Compound; System; Theory; Remark; Shortest Ru-O bond distance [Å]; Largest bond length d(Ru–O) [Å]; Perpendicular height above the outermost heavy atom of the adsorbate-free substrate [Å]
amorphous Al2O3 surface at a coverage of 7.2 F atoms per nm²; Ru atom (bonded to 4 O) of intact adsorbed RuO4, surface coverage 0.90 nm⁻²; r²SCAN+rVV10; "one small patch, and a learned potential made the glass; the surface is metastable, as it has a lower form"; 1.67; 1.73; 1.1